TaAl5 (P-3m1) was studied in PET-MAD-S 1.6 (machine-learned potential), where its formation energy equals -0.04 eV atom⁻¹.